| Formula | Space group | Case | Functional | Remark | Result | experimental value |
|---|---|---|---|---|---|---|
| TaSiGe | P3<sub>1</sub>12 | -2.4% uniaxial deformation along [0001] | HSE | - | calculated E<sub>g</sub> 0.00 eV | unstrained TaSiGe (phase not stated): band gap = 0 eV (metallic, no gap) |
| ZnRu<sub>2</sub>Mo | Fm-3m | - | MACE-MPA-0 (machine-learned potential) | - | modulus of rigidity (Hill average) 84.88 GPa; Young's modulus (Voigt–Reuss–Hill average) 229.4 GPa; c<sub>11</sub> 317.7 GPa; c<sub>12</sub> 227.5 GPa; c<sub>44</sub> 129.5 GPa; Poisson's ratio from the Hill-averaged bulk and shear moduli 0.351 | - |
| TiMo2Al2 | P4/mbm | - | GGA-PBEsol | - | bulk modulus B<sub>0</sub> 177 GPa | - |
| CrLiKO<sub>4</sub> | I-4 | +2% (001) biaxial strain, out-of-plane dimension fixed | HSE03 | doubtful | reciprocal of the direction-averaged inverse hole effective mass 6.054 m₀ | - |